First-principles data

Calculations on Al(CH3)3F* → Al(CH3)3* + F* on C-precovered, Al-terminated Al3Ta(110) (8.6 C/nm²) (lateral cell area: 1.4 nm²) with harmonic transition-state theory on optB88-vdW//rev-vdW-DF2 (remark: the same calculation in rev-vdW-DF2 missed its lab check on clean surfaces' barriers; the surface itself rearranges; the layer rearranges into a lower form than its reference; the layer has a lower arrangement that the search missed; counts from the reactant's rearranged layer; may include a further rebuilding of the surface; further bonds break past the saddle) yield a log10(k1/s⁻¹), forward step, T = 200 °C of 4.6, a log10(k1/s⁻¹), forward step, T = 300 °C of 6.3 and a log10(k1/s⁻¹), forward step, T = 400 °C of 7.6.

Calculations on Mo_In–O_i in bixbyite In2O3 (charge 0, spin 1/2, on the In site with 6 O at a mean 2.19 Å, about C1 symmetry, nucleus: In with 6 O at 2.13 to 2.24 Å, 3.42 Å from the atom with the most spin) with PBEsol on HSE06 geometries yield an e²Qq/h of ¹¹⁵In of 129 MHz and a site spin magnetisation (Voronoi-cell integration) of 0.009 electrons.

With r²SCAN ΔSCF on HSE06 geometries, we obtain for a Si atom (bonded to 4 O at 1.59 to 1.67 Å; 2.3 Å from the defect's centre; 0.9 Å into the amorphous SiO2 from the interface) at interstitial H (charge +1; 1.7 Å into the amorphous SiO2 from the interface) in a stack of (001)-oriented monoclinic HfO2 on amorphous SiO2 (remark: atoms' shifts narrowly missed their lab check; one small model of the interface; the frozen core made Si's shifts 12% too large in test molecules) a ΔEB(Si 2p) referenced to the average line position inside the a-SiO2 layer without the defect of 0.31 eV.

Calculations on a Fe_i center in zinc-blende BN (net charge -1, 1 unpaired e⁻, 1E20 defects/cc, free-carrier scattering omitted) with r²SCAN + T-matrix and Boltzmann transport (remark: this method missed its lab check on dopants that give free carriers; the defect's scattering is probably a little low; leaves out scattering by the defect's spin or reorientation; may not be converged in the phonon mesh) yield a kL (T = 300 K, boundary scattering length 20 nm) of 46.6 W/(m·K), a kL (T = 300 K, boundary scattering length 100 nm) of 92.0 W/(m·K) and a kL (T = 300 K, boundary scattering length 1000 nm) of 138 W/(m·K).

With RPBE + defect scattering theory, we obtain for N at a vacancy of Cu near Cu on Al's site in Cu2Al3 (P-3m1) (in place of one Al atom on the 2d site) (remark: not checked against measurements) an average residual resistivity per at.% over crystal directions, dilute limit of 31.2 μΩ cm per at.%.

Calculations on H3PO4-mediated In–O bond scission in the In2O3 model cluster In(OH)F(H2O)-OIn(OH)2(H2O) in water (3 added explicit waters, c(etchant) = 1 mol/L, via initial addition of the new group to the metal) with LC-ωPBE-D3(BJ)/SMD//B3LYP-D4 (remark: this method missed its lab check; the change with temperature is unreliable; the metal has fewer neighbors than in many solids, so may react far more easily than its film; the metal may hold too few waters; ωB97M-V's barriers on metals are below measured ones; forms with a further bridge, which can be much lower, were left out) yield a log10 of the Eyring rate constant per bond (s⁻¹) at 80 °C and 1 M etchant of 5.7 and a log10 of the Eyring rate constant per bond (s⁻¹) at 160 °C and 1 M etchant of 6.8.

With DD-r²SCAN, we obtain for C_Si–Na_i in α-quartz SiO2 (P3221) (ground-state structure at each charge state q) (remark: not checked against measurements) a relaxation volume in charge state +1 with the Fermi level at the valence band maximum of -22.2 Å3, a relaxation volume (charge state +1, electron reservoir at the CBM) of -1.5 Å3, a linear strain dependence of the formation energy under in-plane biaxial tension on (001), defect charge +1, Fermi level pinned at the valence band edge of 63 meV/%, a rate of change of the formation energy with uniaxial-stress tensile strain along [100], q = +1, Fermi energy at the valence band edge, lowest value over orientations of -9 meV/% and a max ∂E_form/∂ε for [100] uniaxial stress, tension positive, maximum taken over orientations, charge state q = +1, εF = VBM of 76 meV/%.

With PBEsol ΔSCF on r²SCAN+rVV10 geometries, we obtain for an As atom (bonded to 3 H, and to W of the surface) of intact adsorbed AsH3 on clean W(110) (at a coverage of 0.88/nm²) (remark: not checked against measurements; at best metastable, as a reacted form is lower) an EB(As 3d5/2) + Φ(adsorbate-free surface) − EB(As 3d5/2 of As bonded to 3 H in gas-phase AsH3) of -1.62 eV.

Calculations on a Ga atom (bonded to 4 O; 3.80 Å from the defect) at an O vacancy (charge 0; the missing O was bonded to 2 Ga and 1 Zn; nearest metals Zn at 1.6 Å, Ga at 1.7 Å, Ga at 2.4 Å, Ga at 3.1 Å and Ga at 3.2 Å) in amorphous GaZnO_x (Ga/Zn = 2/1) with r²SCAN (remark: not checked against measurements; a learned potential made the glass; with the core hole its sign may differ) yield a Ga 1s binding energy shift without final-state effects, relative to the Ga average in the defect-free film of -0.14 eV and a ΔEB(Ga 1s, initial state) with respect to the same site in the defect-free cell of -0.18 eV.

With r²SCAN, we obtain for an O atom (bonded to 1 In, 1 Ga and 2 Zn; to 1 In, 1 Ga and 1 Zn without the defect; 3.69 Å from the defect) at an O vacancy holding one H (charge -1; as H on metal; the missing O was bonded to 1 In and 2 Zn; nearest metals Zn at 1.8 Å, In at 1.9 Å, Zn at 1.9 Å, In at 3.1 Å and Ga at 3.5 Å) in amorphous In-Ga-Zn oxide (In:Ga:Zn = 3:1:2) (remark: such values missed their lab check; a learned potential made the glass; it may ionize in a larger cell; metals trap two of the electrons, and in HSE06 such forms are almost never as stable as charge +1) a ¹⁷O quadrupole coupling C_Q (eQV_zz/h) of 3.99 MHz and an electric-field-gradient (EFG) asymmetry η of 0.51.

With PBEsol on r²SCAN geometries, we obtain for vanadium diffusion via vacancies in ScAl (Pm-3m) (replacing scandium, with a scandium-site vacancy as its partner) (remark: not checked against measurements; the whole cell distorts, so it may depend on the cell's size; an upper bound; activation energies built on it missed their lab check) an activation energy for migration in three dimensions of 1.58 eV and a highest saddle-point energy for solute jumps, relative to the most stable solute–vacancy pair of 1.54 eV.

Calculations on gaseous MoOF3 (name: trifluorooxomolybdenum) with binary-encounter-Bethe (BEB) theory on G0W0 levels//ωB97X-D3(BJ) (remark: not checked against measurements) yield a Maxwellian electron-impact ionization rate coefficient at Te = 2 eV of 6.1e-17 m³/s, a Maxwellian electron-impact ionization rate coefficient at Te = 3 eV of 6.8e-16 m³/s, a Maxwellian electron-impact ionization rate coefficient at Te = 5 eV of 6.1e-15 m³/s and a Maxwellian electron-impact ionization rate coefficient at Te = 10 eV of 4.3e-14 m³/s.

With HSE06 ΔSCF, we obtain for an O atom (bonded to 2 Si at 1.62 to 1.65 Å with an angle of 132°; 3.1 Å from the defect's centre; 1.5 Å into the amorphous SiO2 from the interface) at a Si dangling bond (backed by two Si and one Ge, a centre of the Pb family) (charge 0; spin moment 1 μB; 0.9 Å into the Si0.75Ge0.25 from the interface) in a stack of SiO2/Si0.75Ge0.25(001) system with the in-plane lattice parameter fixed to that of Si (remark: atoms' shifts narrowly missed their lab check; one small model of the interface; the alloy is an ordered stand-in; the mean of any spin-split line) a ΔEB(O 1s) referenced to the average line position inside the a-SiO2 layer without the defect of -0.84 eV.

With r²SCAN ΔSCF on r²SCAN+rVV10 geometries, we obtain for a surface Ti atom (bonded to H and 9 Ti; level with the adsorbate-free surface's top heavy atom; one of 4 alike) beside the adsorbed product of the step H2 → H* + H* (H2 dissociates at a bond to H) on clean Ti(0001) (at a coverage of 0.84/nm²) (remark: its lab check passed, but had no case like this; the product may have lower forms) a Ti 2p3/2 BE (vs. EF, one-point calibration to experiment) of 453.74 eV, a XPS chemical shift of Ti 2p3/2 from the substrate component of 0.01 eV, an initial-state part of BE(Ti 2p3/2) − BE(substrate Ti 2p3/2) of 0.17 eV and a final-state relaxation term in BE(Ti 2p3/2) − BE(substrate Ti 2p3/2) of -0.16 eV.

Calculations on *SiH2Br → *SiHBr + *H on Mo5Si3(110) (Si-terminated) with optB88-vdW//rev-vdW-DF2 (remark: the same calculation in rev-vdW-DF2 missed its lab check) yield an Ea from the adsorbed reactant of 0.76 eV.

With r²SCAN+rVV10, we obtain for the etch step COF2(g) → COF (on 1 As) + F (on 1 Ga) (COF2 breaking its C-F bond) on bare GaAs(110) (1.35 nm² cell) (remark: the saddle covers only a later part of the step) a barrier ZPE correction (referenced to the adsorbed initial state) of -0.06 eV and a ZPE correction to the transition-state energy relative to the separated reactants of -0.04 eV.

With RPBE//rev-vdW-DF2, we obtain for HCOO on Rh(111) with 1.3 hfac nm⁻² preadsorbed (1.57 nm² cell, hfac: hexafluoroacetylacetonate) (remark: the same calculation in rev-vdW-DF2 missed its lab check on clean surfaces; the clean surface's cell may differ in width) a change in adsorption energy relative to the clean surface (positive = weaker binding) of 0.06 eV.

With GGA-PBEsol, we obtain for the band of the antisymmetric Mo-O stretch of O bonded to Ir and Mo (one mode per cell) at the reacting site before the step MoO2Cl* → MoO2* + Cl* (earlier: MoO2Cl2 dissociates at its bond to Cl) on bare Ir(111) (1.0 nm² cell) (remark: such values missed their lab check in r2SCAN+rVV10) a harm. freq. of 771 cm⁻¹.

With PBE0-D3(BJ)/SMD//B3LYP-D4, we obtain for the cleavage of the Si–Cl bond in Si(SiH3)3–Cl (a cluster model of halogen-etched silicon) by HF in aqueous solution (microsolvated with 1 extra H2O, 1 mol·L⁻¹ etchant, associative (via adduct)) (remark: this method missed its lab check) a Gibbs energy change ΔG for forming the prereaction complex from the separated reactants at 25 °C of 33.1 kJ/mol, a Gibbs energy of the addition intermediate at 25 °C measured from the isolated reactants of 52.4 kJ/mol and a free energy of the product complex with respect to the isolated reactants at 25 °C of 33.0 kJ/mol.

With binary-encounter-Bethe (BEB) theory on G0W0 levels//ωB97X-D3(BJ), we obtain for gaseous Mo(CO)3(PH3) (name: tricarbonyl(phosphine)molybdenum) (remark: not checked against measurements) an electron-impact total ionization cross section (TICS) at 50 eV of 20.0 Å², an electron-impact total ionization cross section (TICS) at 70 eV of 21.2 Å², an electron-impact total ionization cross section (TICS) at 100 eV of 20.7 Å², an electron-impact total ionization cross section (TICS) at 200 eV of 16.7 Å², an electron-impact total ionization cross section (TICS) at 500 eV of 9.97 Å² and an electron-impact total ionization cross section (TICS) at 1000 eV of 6.08 Å².

Calculations on an N atom (bonded to 4 Si at 1.78 to 1.96 Å; 2.1 Å from the defect's centre; 4.1 Å into the amorphous Si3N4 from the interface at the N face (000-1) of GaN) at an N vacancy (charge +3; 4.0 Å into the amorphous Si3N4 from the interface at the N face (000-1) of GaN) in a stack of Si3N4 on the polar faces of GaN with PBEsol ΔSCF on HSE06 geometries (remark: atoms' shifts narrowly missed their lab check; one small model of the interface) yield a N 1s chemical shift relative to the same atom in the absence of the defect of 2.54 eV, an initial-state N 1s binding energy shift relative to the same atom in the defect-free structure of 2.88 eV and a final-state relaxation contribution to the N 1s BE shift vs. the same atom with no defect of -0.34 eV.

With r²SCAN+rVV10 on rescaled r²SCAN geometries, we obtain for nitrogen trapped by the tantalum vacancy in Ta2C (P-3m1) (V_Ta-trapped N, 5 Ta/1 C coordination, host C relaxed away from lattice sites, V_Ta formation counted, referenced to N2(g) and pure Ta) (remark: not checked against measurements) an energy of solution ΔE_sol (ZPE not included) of 3.00 eV and an energy of dissolution (r2SCAN ZPVE included) of 3.02 eV.

With binary-encounter-Bethe (BEB) theory on Hartree-Fock orbitals with an ωB97M-V threshold, we obtain for gaseous AlMe(NMe2)2 (name: bis(dimethylamido)(methyl)aluminium) (remark: this method missed its lab check) a peak total electron-impact ionisation cross-section of 21.4 Å².

Calculations on Sc in place of one Co atom 1.9 Å below the ferromagnetic Co(0001) surface with rev-vdW-DF2 (remark: this method missed its lab check on pure metals) yield a Sc-on-Co substitutional formation energy E_form with chemical potentials from the elemental solids (Co ferromagnetic) of 0.04 eV and an impurity segregation energy, E(this site) − E(same site type 4.0 Å deep) of -0.06 eV.